YRu2In2C (P4/mmm) by DFT-HSE06 => DOS near EF (about ±0.2 eV) 0.373 states/eV per atom, arithmetic mean of the Voigt and Reuss shear moduli 85.74 GPa, modulus of elasticity (Hill average) 215.7 GPa, C11 312.5 GPa, C12 117.6 GPa, C13 85.39 GPa